Simulation summary

We ran DFT (LDA) on Ga$_{2}$AlInO$_{6}$ [R3, #146] (remark: doubtful: it includes the strain energy of another functional's geometry) and found that its E$_{mix}$ (ref. GaAlO$_{3}$ and GaInO$_{3}$, both R32) is 1.272 meV/atom.